Computed values

At the DFT (r2SCAN) level, Sc8GaS4 (No. 87) shows an average QTAIM atomic volume of Sc of 15.6 Å³, an average QTAIM atomic volume of Ga of 37.6 Å³ and an average QTAIM atomic volume of S of 24.6 Å³.

According to r2SCAN+rVV10, Ba2Au2BiSb (P-6m2) has an average QTAIM atomic volume of Ba of 27.8 Å³, an average QTAIM atomic volume of Au of 30.9 Å³, an average QTAIM atomic volume of Bi of 36.2 Å³ and an average QTAIM atomic volume of Sb of 35.2 Å³.

At the DFT (r2SCAN) level, La2Mo2N5 (No. 123) shows an average QTAIM atomic volume of La of 18.2 Å³, an average QTAIM atomic volume of Mo of 12.0 Å³ and an average QTAIM atomic volume of N of 12.4 Å³.

At the DFT (r2SCAN) level, Ta5GaSi2 (No. 140) shows an average QTAIM atomic volume of Ta of 15.9 Å³, an average QTAIM atomic volume of Ga of 17.0 Å³ and an average QTAIM atomic volume of Si of 16.0 Å³.

At the DFT (r2SCAN) level, Ba3Pd4In4 (No. 217) shows an average QTAIM atomic volume of Ba of 29.1 Å³, an average QTAIM atomic volume of Pd of 24.0 Å³ and an average QTAIM atomic volume of In of 28.3 Å³.

According to r2SCAN+rVV10, Cs2Pm2US6 (No. 12) has an average QTAIM atomic volume of Cs of 38.0 Å³, an average QTAIM atomic volume of Pm of 18.6 Å³, an average QTAIM atomic volume of U of 19.8 Å³ and an average QTAIM atomic volume of S of 34.1 Å³.

At the DFT (r2SCAN) level, ordered NaHg0.5Cd0.5F4 (No. 2) shows an average QTAIM atomic volume of Na of 8.0 Å³, an average QTAIM atomic volume of Hg of 15.4 Å³, an average QTAIM atomic volume of Cd of 13.4 Å³ and an average QTAIM atomic volume of F of 14.3 Å³.

At the DFT (r2SCAN) level, Y2AgP2O (No. 12) shows an average QTAIM atomic volume of Y of 14.2 Å³, an average QTAIM atomic volume of Ag of 19.2 Å³, an average QTAIM atomic volume of P of 25.3 Å³ and an average QTAIM atomic volume of O of 13.8 Å³.

According to r2SCAN+U+rVV10, AgCuNpCl6 (P-31c) has an average QTAIM atomic volume of Ag of 18.9 Å³, an average QTAIM atomic volume of Cu of 12.3 Å³, an average QTAIM atomic volume of Np of 18.3 Å³ and an average QTAIM atomic volume of Cl of 27.9 Å³.

According to DFT (r2SCAN), Ti3CrAl2 (No. 65) has an average QTAIM atomic volume of Ti of 11.9 Å³, an average QTAIM atomic volume of Cr of 17.6 Å³ and an average QTAIM atomic volume of Al of 19.0 Å³.

At the r2SCAN+rVV10 level, SiPF (R3m) shows an average QTAIM atomic volume of Si of 6.8 Å³, an average QTAIM atomic volume of P of 31.3 Å³ and an average QTAIM atomic volume of F of 18.7 Å³.

At the r2SCAN+rVV10 level, ordered Cs0.25Li0.75PbCl3 (No. 204) shows an average QTAIM atomic volume of Cs of 38.3 Å³, an average QTAIM atomic volume of Li of 4.4 Å³, an average QTAIM atomic volume of Pb of 23.8 Å³ and an average QTAIM atomic volume of Cl of 34.8 Å³.

At the r2SCAN+rVV10 level, SrAu3Sb (Cmcm) shows an average QTAIM atomic volume of Sr of 19.8 Å³, an average QTAIM atomic volume of Au of 24.8 Å³ and an average QTAIM atomic volume of Sb of 25.2 Å³.

According to DFT (r2SCAN), ScPdSn2 (I4/mmm) has an average QTAIM atomic volume of Sc of 12.0 Å³, an average QTAIM atomic volume of Pd of 20.7 Å³ and an average QTAIM atomic volume of Sn of 25.2 Å³.

At the DFT (r2SCAN) level, Y8P3NTe4 (No. 166) shows an average QTAIM atomic volume of Y of 15.9 Å³, an average QTAIM atomic volume of P of 31.0 Å³, an average QTAIM atomic volume of N of 20.7 Å³ and an average QTAIM atomic volume of Te of 38.8 Å³.

According to DFT (r2SCAN), Pt5Ag7 (Pm) has an average QTAIM atomic volume of Pt of 17.5 Å³ and an average QTAIM atomic volume of Ag of 15.4 Å³.